1. In-Ga-Zn oxide (amorphous, 2:3:1 metal atomic ratio), In atom (bonded to 6 O at 2.12 to 2.30 Å), defect-free, melt-quenched sample 6: r²SCAN (remark: such values missed their lab check, which had only other elements; a learned potential made the glass) quadrupole coupling constant C_Q of ¹¹⁵In 159 MHz, asymmetry parameter η of the electric field gradient tensor 0.84
2. bulk bcc Mo without defects, tensile test along the (332) normal at 0 K with fixed in-plane lattice parameters and no shear, slip prevented by using the smallest cell, tension taken as positive: GGA-PBEsol stress along the loading direction at 0% strain -0.2 GPa, stress along the loading direction at 3% strain 11.3 GPa, stress along the loading direction at 6% strain 20.3 GPa, stress along the loading direction at 9% strain 26.9 GPa, stress along the loading direction at 12% strain 32.3 GPa, stress along the loading direction at 15% strain 36.5 GPa
3. amorphous In-Ga-Zn oxide (In:Ga:Zn = 3:1:1), O atom (bonded to 3 In and 1 Zn; 3.27 Å from the defect) at interstitial H (charge -1; as a hydroxyl; nearest metals In at 2.6 Å, Zn at 2.8 Å, In at 2.8 Å, In at 2.9 Å and In at 3.0 Å): HSE06 on r2SCAN geometries (remark: such values missed their lab check; a learned potential made the glass; it may ionize in a larger cell; metals trap two of the electrons, and in HSE06 such forms are almost never as stable as charge +1; includes a lasting rearrangement of the glass) ¹⁷O C_Q -2.11 MHz
4. 2-atom Ir cluster on hydroxylated α-Al2O3(0001), with 15.3 bridging OH per nm², putative global minimum, unreacted with the surface: GGA-PBEsol (remark: the same calculation in r2SCAN+rVV10 missed its lab check; the intact adatom is only metastable) energy per atom to break the cluster up completely into isolated adatoms on the surface 1.82 eV, reaction energy for cluster(N) → cluster(N−1) + isolated adatom, all adsorbed 3.64 eV
5. MgZn3Se4 (P-43m), Nb on Mg's site, an ordered alloy: HSE full width at half maximum of the emission band at 300 K for electron capture at charge +2 0.32 eV
6. wurtzite GaN (P63mc), Fe on Ga's site next to interstitial N, charge 0, spin 2, about Cs symmetry, nucleus: Ga with 4 N at 1.93 to 1.96 Å, 3.18 Å from the atom with the most spin, mean of 2 alike: HSE ⁶⁹Ga quadrupole coupling constant -4.55 MHz, η_Q 0.70, N↑ − N↓ in the atom's Voronoi cell 0.006 electrons, s contribution to the site's PAW-sphere spin magnetisation 0.001 electrons, atomic p spin population ρ_p (PAW sphere) 0.004 electrons, integrated d spin density inside the atomic PAW sphere 0.002 electrons
7. glassy WO3, reaction W-O + HCl → W-Cl + H-O of one molecule with one W-O bond, mean of representative bonds, n = 3: PBE0-D3(BJ) on r2SCAN+rVV10 geometries (remark: barely checked against measurements; a learned potential made the glass; its cells are open ones, with large voids; probably about 0.2 eV too low, to judge by coupled cluster on molecules; the search is unsure in glasses with a metal; at some sites the attacked bond doesn't fully break) TS energy (relative to the isolated molecule and bare glass) 0.63 eV
8. SiH on Rh(100), in-plane cell area 1.16 nm²: rev-vdW-DF2 (remark: lies above a mixture of thinner and denser layers in rev-vdW-DF2) average formation energy per adsorbate with respect to SiH4 and H2 gases, 2.6 adsorbates/nm² -2.60 eV
9. gaseous Sb(NCO)3, name: tris(isocyanato)antimony: ωB97M-V//ωB97X-D3(BJ) change in cation energy upon geometry optimization from the neutral structure -0.61 eV, anion relaxation energy (E_relaxed − E_neutral geometry) -1.51 eV
10. CCF3 adsorbed on Ir(100): rev-vdW-DF2 (remark: this method missed its lab check) formation energy relative to CH4(g), HF(g) and H2(g) 2.59 eV
11. tetragonal rutile tin dioxide, nickel at the tin position, charge -1, spin 3/2, about D2h symmetry, nucleus: Sn with 6 O at 2.05 to 2.09 Å, 3.67 Å from the atom with the most spin, mean of 4 alike: DD-PBE0 on HSE06 geometries (remark: the ground state is unsure; the isotropic part lacks core polarization) a_iso(¹¹⁹Sn) 2.02 MHz, ¹¹⁹Sn dipolar hyperfine coupling T (A∥ = a_iso + 2T) -1.35 MHz
12. In-Ga-Zn oxide (amorphous, 5:1:3 metal atomic ratio), In atom (bonded to 6 O at 2.14 to 2.46 Å), defect-free, melt-quenched sample 5: HSE06 on r2SCAN geometries (remark: such values missed their lab check, which had only other elements; a learned potential made the glass) quadrupole coupling constant C_Q of ¹¹⁵In 151 MHz
13. amorphous In-Ga-Zn oxide (In:Ga:Zn = 3:1:2), In atom (bonded to 6 O; 3.62 Å from the defect) at interstitial H (charge -1; as a hydroxyl; nearest metals Zn at 2.4 Å, Zn at 2.5 Å, Ga at 2.9 Å, Ga at 3.2 Å and In at 3.3 Å): LAK on r2SCAN geometries (remark: such values missed their lab check, which had only other elements; a learned potential made the glass; it may ionize in a larger cell; metals trap two of the electrons, and in HSE06 such forms are almost never as stable as charge +1; includes a lasting rearrangement of the glass; the sign means little, as η is near 1) quadrupole coupling constant C_Q of ¹¹⁵In 54 MHz
14. In-Ga-Zn oxide (amorphous, 1:4:1 metal atomic ratio), Zn atom (neighbours O at 1.88, 2.03, 2.03 and 2.15 Å; nearest metal Ga at 2.82 Å; 2.36 Å from the defect) at an O vacancy (charge +2; the missing O was bonded to 1 Ga and 2 Zn; nearest metals Ga at 2.2 Å, Zn at 2.4 Å, Zn at 2.6 Å, Ga at 3.2 Å and Ga at 3.5 Å): HSE06 ΔSCF on r2SCAN geometries (remark: not checked against measurements; a learned potential made the glass; includes a lasting rearrangement of the glass; without the cell's charged background, about 0.2 eV higher per unit of positive charge) Zn 2p core-level shift (CLS) from the mean Zn binding energy in the pristine film 1.12 eV
15. initially bare anatase TiO2(001), after replacing 7.0 O per nm² by 2 Cl each, reaction O(surface) + 2 HCl(g) → 2 Cl(surface) + H2O(g), 1.28 nm² cell: RPBE//r2SCAN+rVV10 (remark: not checked against measurements; a rebuilt layer, which a real surface needn't reach; the starting surface has a lower form) cumulative average reaction energy up to this coverage, starting from zero -0.57 eV, coverage-averaged reaction energy, 5.5 nm⁻² → this coverage 0.18 eV
16. a 2-atom Rh cluster on bare IrO2(110), lowest flat-lying form: r2SCAN+rVV10 (remark: may include a change of the surface itself; the thin slab distorts) shortest Rh-Rh bond length in the cluster 2.50 Å, shortest distance to a surface O atom 1.95 Å, cluster net charge from Bader analysis 0.86 e, Σm_Hirshfeld over the cluster atoms (spin only) 0.6 μ_B, cluster–support adhesion energy, E_adh (gas-phase cluster fixed in the adsorbed geometry as reference, positive for binding) 6.75 eV
17. the reaction Ni(CH2CHCH2)(Cp)* → Ni(CH2CHCH)(Cp)* + H* on Ni/Si-terminated NiSi(111) precovered with 4.3 I per nm², 1.16 nm² cell: rev-vdW-DF2 (remark: the layer rearranges into a higher form than its reference, and a lower one may exist) C-H bond length in the transition state (breaking bond) 1.84 Å, imaginary frequency of the transition state (magnitude, rigid slab) 300 cm-1, q_ads(TS), net Bader charge -0.46 e, ZPE difference between transition state and initial state -0.19 eV
18. A-type lanthanum oxide, zirconium at the lanthanum position complexed with interstitial oxygen, charge q = +1, host site O (CN 6, d(O–La) = 2.73 Å): r²SCAN mean Bader charge per atom for 2 La atoms lying 3.1 Å from the defect center 2.12 e, Bader atomic charge at a single O site (distance to defect centre: 3.1 Å) -1.36 e, Bader atomic charge at a single La site (distance to defect centre: 3.4 Å) 2.11 e, Bader atomic charge at a single O site (distance to defect centre: 3.5 Å) -1.36 e, Bader atomic charge at a single O site (distance to defect centre: 3.6 Å) -1.42 e, Bader atomic charge at a single La site (distance to defect centre: 3.7 Å) 2.11 e
19. reaction Ru(Me-amd)(CO)* → Ru(CO)* + Me-amd* on Ru(10-15) precovered with 11.8 O per nm², 1.35 nm² cell, Me-amd: N,N'-dimethylacetamidinate: harmonic transition-state theory on optB88-vdW//rev-vdW-DF2 (remark: the same calculation in rev-vdW-DF2 missed its lab check on clean surfaces' barriers; the layer rearranges into a higher form than its reference, and a lower one may exist; the saddle has no imaginary mode on a rigid slab; the search may have missed a lower arrangement of the layer; DFT didn't follow the whole path) log10 of the reverse reaction rate per site in s⁻¹ at unit coverages and 300 °C -10.2
20. w-aluminum nitride, antimony at the nitrogen position, charge +2, spin 1, about Cs symmetry, nucleus: Al with 3 N at 1.85 to 1.86 Å and 1 Sb at 2.44 Å, 2.44 Å from the atom with the most spin: r2SCAN on HSE06 geometries (remark: the isotropic part lacks core polarization) ²⁷Al Fermi contact coupling A_iso -7.84 MHz, ²⁷Al dipolar hyperfine coupling b (A_∥ = a_iso + 2b) 1.42 MHz
21. bare TiN(100), one impact of a neutral 50 eV Ar atom, incident at 75° from the normal, on a line that passes 1.24 Å from N at the top and 1.97 Å from Ti 0.2 Å below the top, slab at 0 K, depths below the host's highest atom, negative above it: r2SCAN molecular dynamics (remark: one trajectory, not a mean) kinetic energy of the projectile at t = 153.2 fs 43.76 eV
22. Mo(PF3)6* → Mo(PF3)5* + PF3* step on Si-terminated tetragonal-phase MoSi2(112) at a CH3 pre-coverage of 3.6 nm⁻², in-plane cell area 1.65 nm²: RPBE//rev-vdW-DF2 (remark: the barrier may be too high, as the path starts above the reactants' lowest state; only an estimate, as no saddle converged; the reactant is unbound in this method, so this means little) E_a from the adsorbed reactant 2.05 eV
23. gas-phase reaction Mo(Me-amd)3 + H2 → MoH(Me-amd)2 + HMe-amd, Me-amd: N,N'-dimethylacetamidinato: transition-state theory on ωB97M-V//PBE0-D3(BJ) (remark: not checked against measurements; oxidative addition wasn't searched) decadic logarithm of the rate per molecule (s⁻¹) at T = 200 °C with 100 Pa of the co-reactant -13.2, decadic logarithm of the rate per molecule (s⁻¹) at T = 300 °C with 100 Pa of the co-reactant -10.2, decadic logarithm of the rate per molecule (s⁻¹) at T = 400 °C with 100 Pa of the co-reactant -8.1
24. InAl3As4 (P-43m), Au on Al's site, an ordered alloy: r2SCAN with HSE06 band edges ZPL position for hole capture by a center of charge -2 1.24 eV, Franck–Condon shift for hole capture at charge -2 0.14 eV, ⟨ħω⟩ (h⁺ capture, initial q = -2) 24 meV, lower limit on the Huang–Rhys factor for hole capture by a center of charge -2 6.0, crossing-point barrier for nonradiative multiphonon hole capture by the center in charge state -2 2.09 eV, PL FWHM (300 K, hole capture, initial charge -2) 0.21 eV